First-principles data

4H-silicon carbide in P6_3mc, Gd substituting for Si (Gd_Si), -1 charged defect on a quasi-cubic Si site of the 4H lattice | HSE06 (partly with r²SCAN force constants) + T-matrix (remark: not checked against measurements; the defect's scattering is probably a little low; a weak resonance can come from the cell's size; from a small supercell, whose images affect the defect strongly) | frequency of resonant phonon scattering 3.0 THz
diamond (carbon), Ag on a lattice site (Ag_C), charge-neutral, N↑ − N↓ = 3 | PBEsol (partly with r²SCAN force constants) + T-matrix (remark: not checked against measurements; leaves out scattering by the defect's spin or reorientation; from a small supercell, whose images affect the defect strongly) | frequency of resonant phonon scattering 5.3 THz